corundum (alumina), substitutional mercury on the aluminum site (Hg(Al)), most stable configuration of each charge state; DD-r²SCAN (remark: the supercell may bias an open shell's anisotropy; not checked against measurements); lowest principal value of the elastic dipole (positive if it expands the crystal) (charge +1, Fermi level at the valence band top): 17.8 eV; middle principal value of the elastic dipole (positive if it expands the crystal) (charge +1, Fermi level at the valence band top): 17.8 eV; highest principal value of the elastic dipole (positive if it expands the crystal) (charge +1, Fermi level at the valence band top): 23.0 eV
beta-silicon nitride, substitutional selenium on the nitrogen site (Se(N)), most stable configuration of each charge state; DD-r²SCAN (remark: a doubtful state; not checked against measurements); lowest principal value of the elastic dipole (positive if it expands the crystal) (charge -1, Fermi level at the valence band top): 10.5 eV; middle principal value of the elastic dipole (positive if it expands the crystal) (charge -1, Fermi level at the valence band top): 21.6 eV; highest principal value of the elastic dipole (positive if it expands the crystal) (charge -1, Fermi level at the valence band top): 32.1 eV
silicon, substitutional scandium impurity (Sc(Si)), most stable configuration of each charge state; r²SCAN; lowest principal value of the elastic dipole (positive if it expands the crystal) (charge +1, Fermi level at the valence band top): -10.3 eV; middle principal value of the elastic dipole (positive if it expands the crystal) (charge +1, Fermi level at the valence band top): 9.8 eV; highest principal value of the elastic dipole (positive if it expands the crystal) (charge +1, Fermi level at the valence band top): 9.8 eV
monoclinic zirconia, boron interstitial (B(i)), at the energy minimum of the migration path; GGA-PBEsol (remark: a rival form or path lies close; not checked against measurements); lowest principal value of the elastic dipole (positive if it expands the crystal) (charge +3, Fermi level at the valence band top): -5.1 eV; middle principal value of the elastic dipole (positive if it expands the crystal) (charge +3, Fermi level at the valence band top): 10.8 eV; highest principal value of the elastic dipole (positive if it expands the crystal) (charge +3, Fermi level at the valence band top): 16.2 eV